Computed values

Within HSE06-D3//r²SCAN+rVV10, SF₆ on low-cristobalite SiO₂(101) with OSiMe3 and OH densities of 2.4 and 2.4 per nm², respectively (molecularly adsorbed at 0.61 per nm²) (remark: not checked against measurements; one of several forms of this termination) is found to have a ΔE_ads (negative means binding) of -0.20 eV.